Computed values

N1 Zr1 in #225, uniaxial strain εzz, z ⊥ (100), εxx = εyy = εxy = 0 by r2SCAN meta-GGA (remark: past the first instability in r2SCAN) => smallest Christoffel matrix eigenvalue ρv² over all directions at 12% tensile strain 23.7 GPa
fluorinated monoclinic HfO2(-111), with 18.3 F per nm², ligand transfer F* + SiBr4 → Br* + SiFBr3, which hands Br to a top Hf atom (originally bonded to 5 F and 3 O), 1.31 nm² cell by transition-state theory on r²SCAN+rVV10 (remark: this method missed its lab check on barriers; a higher saddle may lie on the way; a lower path may exist; the products lie above the transition state; the starting site has a lower form; the surface is metastable, as it has a lower form) => lg(r/s⁻¹) per free surface site at 150 °C, starting from the gas at a pressure of 1 Torr -8.0, lg(r/s⁻¹) per free surface site at 250 °C, starting from the gas at a pressure of 1 Torr -6.4, lg(r/s⁻¹) per free surface site at 350 °C, starting from the gas at a pressure of 1 Torr -5.3, log10 of the surface reaction rate constant in s⁻¹ at 150 °C, from the adsorbed state -1.5, log10 of the surface reaction rate constant in s⁻¹ at 250 °C, from the adsorbed state 1.1, log10 of the surface reaction rate constant in s⁻¹ at 350 °C, from the adsorbed state 2.8
atomic hydrogen incorporated interstitially just below the (100)-oriented Rh surface, 1.7 H atoms/nm², lowest-energy site 2.15–4.3 Å below the surface by BEEF-vdW on rescaled rev-vdW-DF2 geometries => absorption energy per H atom with respect to H2 gas (negative when exothermic) 0.44 eV
amorphous Ga2O3, O atom (bonded to 3 Ga; 2.99 Å from the defect) at an O vacancy holding one H (charge +1; as H on metal; the missing O was bonded to 3 Ga; nearest metals Ga at 1.7 Å, Ga at 1.9 Å, Ga at 2.3 Å, Ga at 3.0 Å and Ga at 3.7 Å) by HSE06 on r²SCAN geometries (remark: such values missed their lab check; a learned potential made the glass) => ¹⁷O quadrupole coupling C_Q (eQV_zz/h) 6.50 MHz